When scandium indium nitride (Sc5InN6) (P2/m, no. 10) is calculated with PW91 (remark: doubtful: it includes the strain energy of another functional's geometry), the energy of formation is -1.57 eV per atom.
When titanium niobium vanadium silicide (TiNbVSi6) (P2, no. 3) is calculated with DFT (PBEsol), the energy of formation is -0.63 eV per atom.
When the Pt-Ga compound Pt2Ga (P-62m, no. 189) is calculated with DFT (PBE) (remark: doubtful: it includes the strain energy of another functional's geometry), the energy of formation is -0.46 eV per atom.
We ran PET-OMat-S+D3(BJ) (machine-learned potential) on PbZnNCl (P3m1, no. 156) and found that its energy of formation is -0.29 eV per atom.
In the lab, PbSeO4 (P21/c) shows a formation enthalpy of -609.2 kJ/mol, or -1.052 eV/atom (298 K). We ran revPBE on PbSeO4 (C2/c, no. 15) and found that its energy of formation is -0.62 eV per atom.
When scandium aluminum nitride (ScAlN2) (R-3m, no. 166) is calculated with RPBE (remark: doubtful: it includes the strain energy of another functional's geometry), the energy of formation is -1.30 eV per atom.
We ran PET-OMat-S (machine-learned potential) on Al6N5As (P3m1) and found that its energy of formation is -1.12 eV per atom.
We ran PBE+D2 on silver copper nitride (AgCuN) (P63/mmc, no. 194) (input structure in space group P63/mmc) (remark: doubtful: it includes the strain energy of another functional's geometry) and found that its energy of formation is 0.72 eV per atom.